Simulation summary

Q: What does DFT (PBE) give for NbW₃Se₆Te₂ in Pm, no. 6 (remark: doubtful)?
A: The density of states within about 0.4 eV of the Fermi energy is 0.280 states/eV per atom.